## Ge(111) surface with H termination, reaction BH3(g) + H* → BH2* + H2(g) (exchange with a surface group; the two bonds swap partners) at a surface Ge atom, A = 1.25 nm² per surface cell
r²SCAN+rVV10 results
product-state bond length of the newly formed B–Ge bond: 2.02 angstrom